When HfSnO4 [Cmmm] (+2% uniaxial strain along [010], other dimensions held) is calculated with DFT (PBEsol), the mean distance to the nearest neighbour is 2.079 Å, the shortest distance from O to its first shell of neighbours is 2.067 Å and the longest distance from O to its first shell of neighbours is 2.118 Å.